{"formula": "Mg4PdGa", "sg": "I422", "xc": "HSE06", "computed band gap [eV]": 0.0}
{"formula": "SrCP2", "sg": "R-3m", "xc": "PBEsol", "elastic constant C44 [GPa]": -1.81}
{"formula": "ZrSeTe", "sg": "C2/m", "case": "-0.8% axial strain in the [100] direction", "xc": "rVV10", "remark": "without LO-TO splitting", "highest zone-center phonon frequency [cm⁻¹]": 222}
{"formula": "Ga2Se2Te", "sg": "I41md", "case": "uniaxial [001] strain of +1%, laterally clamped", "xc": "B3PW91", "computed band gap [eV]": 2.9}
{"formula": "Al2GaN2P", "sg": "P3m1", "case": "-2.25% axial strain in the [11-20] direction", "xc": "SevenNet-l3i5 (machine-learned potential)", "energy relative to the unstrained cell [meV/atom]": 2.411, "uniaxial stress, positive in tension [GPa]": -2.551}
{"formula": "GaSr2Si3", "sg": "Pmm2", "xc": "mBEEF", "density of states within about 0.2 eV of the Fermi level [states/eV per atom]": 0.412}
{"formula": "IrV2C", "sg": "R3m", "xc": "MS2", "density of states within about 0.2 eV of the Fermi level [states/eV per atom]": 0.464, "mean Fermi velocity [10⁵ m/s]": 3.247}
{"formula": "MgSiO3", "sg": "Pmma", "xc": "rev-vdW-DF2", "lowest optical phonon at the zone centre (negative if imaginary) [cm⁻¹]": -111.9}
{"formula": "BaCN2", "sg": "R-3m", "case": "ε_biax = +1% in the (0001) plane", "xc": "HSE06", "strain normal to the (0001) plane [%]": -0.787}
{"formula": "PtRuZrSc", "sg": "F-43m", "case": "ε_biax = -1% in the (001) plane", "xc": "BLYP", "volume [Å³ per atom]": 18}
{"formula": "Zn2KBO3Cl2", "sg": "R32", "case": "ε_biax = +1.5% in the (0001) plane", "xc": "HSE06", "lowest optical phonon at the zone centre (negative if imaginary) [cm⁻¹]": 48.18}
{"formula": "RbKCa2P2", "sg": "P4mm", "xc": "TPSSh", "computed band gap [eV]": 2.2}